First-principles data

DFT-LDA predicts that H4AlInCl10 (P1) (remark: doubtful) has a hole mass (harmonic mean over directions) of 2.250 m_e. DFT (PBEsol) predicts that an atomically thin sheet of Bi2Sb2TeSe5 (remark: doubtful) has a hole mass (harmonic mean over directions) of 0.660 m_e.